Calculated properties

At the r2SCAN meta-GGA level, the scandium cobalt silicide Sc2CoSi in Amm2 shows a magnetic moment of 0.00 μB/atom.

At the r2SCAN meta-GGA level, the Sc-Fe-Co compound Sc4FeCo in P4/mmm shows a bulk modulus of 69 GPa.

At the r2SCAN meta-GGA level, YMn2Al2C in P4/mmm shows a states at the Fermi level of 0.36 per eV per atom.

According to r2SCAN+rVV10 shifted to the HSE06 gap, C13H10CrO5 in P-1 has a refractive index at long wavelengths of 1.90, an electronic permittivity of 3.59, a refractive index at 589 nm of 1.98, a birefringence at long wavelengths of 0.123, a birefringence at 589 nm of 0.182 and a Abbe number of 13.

According to r2SCAN meta-GGA, the Ag-Zn-Al compound Ag3Zn7Al2 in P2/m has a colour CIELAB (L*) of 91, a colour CIELAB (a*) of 0.00, a colour CIELAB (b*) of 0.00 and a colour CIELAB (C*) of 0.00.

According to r2SCAN meta-GGA, the Sr-Mg-Ga compound SrMg6Ga4 in P-6m2 has a mean Bader basin volume (Sr) of 22.5 Å³, a mean Bader basin volume (Mg) of 8.2 Å³ and a mean Bader basin volume (Ga) of 41.8 Å³.

At the r2SCAN meta-GGA level, the calcium manganese phosphide Ca2Mn12P7 in P-6 shows a log moment slope with log volume of 1.02 and a hydrostatic bulk modulus of 81.5 GPa.

At the r2SCAN+rVV10 level, the strontium silver iridium chloride SrAg2IrCl8 in P2/m shows a formation energy of -1.22 eV/atom.

According to r2SCAN+rVV10, ZnIn2Se3S in P1 has an electron mass (at 4° from [1−10]) of 0.15 m_e, an electron mass (at 2° from [111]) of 0.16 m_e and an electron mass (at 10° from [11−1]) of 0.20 m_e.

According to r2SCAN+rVV10, the barium nickel gold arsenide Ba2NiAuAs2 in P-6m2 has a formation energy of -0.91 eV/atom.

According to r2SCAN meta-GGA, Tl2Ag2MnO6 in C2/m has an energy above hull of 73 meV/atom, a cohesive energy of 3.63 eV/atom, a density of 7.63 g/cm³ and a formation energy with spin-orbit coupling of -0.867 eV/atom.

At the r2SCAN+rVV10 level, TlLaSiS4 in P21 shows a volume of 25.4 Å³/atom.